| Compound | Space group | Case | Functional | Result | observed |
|---|---|---|---|---|---|
| Ca2VN3 | Cmc21 | Mo substituting for V, 1 in 6 | r²SCAN | substitutional energy 1.89 eV | - |
| CdZnIn4O8 | C2/m, monoclinic | neutral v(In) (6-fold site), 28-atom cell | HLE16 | net spin magnetic moment per cell 3.001 μB; highest spin moment of any atom 0.572 μB | - |
| Rb2Cd2OSe2(010) slab | C2/m, monoclinic | 10.6 Å film | HSE06 | mean distance to the closest neighbouring atom 2.458 angstrom; film thickness t from the outermost nuclear positions 9.149 angstrom; shortest interatomic distance 2.033 angstrom | - |
| Ga5As4Sb | I-4m2 | - | SevenNet-0 (machine-learned potential) | formation enthalpy -0.29 eV/atom | - |
| cubic Ca2Sn | Fm-3m | (111) surface, 8.6 Å film | HSE06 | calculated direct gap Eg,dir 1.401 eV | bulk Ca2Sn (PbCl2 type, Pnma): band gap = 0.9 eV |
| LaGd2Al3F18 | Immm, orthorhombic | - | r²SCAN | volume per atom 16.8 Å³ per atom | - |
| La5Y3Sb8 | R-3m | neutral Y-on-La antisite (site 1 of 3), 32-atom cell, from the pure elements | PET-OMat-S (machine-learned potential) | formation energy 0.12 eV | - |
| Sn3S4Se2 | R3, rhombohedral | - | rVV10 | electron effective mass m* 0.33 m₀ | - |